Calculated properties

We ran HSE06 at r2SCAN's lattice on a nitrogen–zinc defect pair (N_O–Zn_Sn) in rutile tin dioxide in P4₂/mnm (charge +3, C1 symmetry) and found that its average distance between the defect N atom and 2 neighboring O atoms is 1.250 angstrom.
When an aluminum–nitrogen defect pair (Al_La–N_O) in A-lanthana (charge +4, at a 4-fold site of O, C1 symmetry) is calculated with PBEsol at r2SCAN's lattice, the average distance between the defect N atom and 2 neighboring O atoms is 1.350 angstrom and the average distance between the defect Al atom and 3 neighboring O atoms is 1.780 angstrom.
We ran HSE06 at r2SCAN's lattice on N on O's site in cubic Sc2O3 in Ia-3 (charge +4, C1 symmetry) and found that its average distance between the defect N atom and 2 neighboring O atoms is 1.344 angstrom.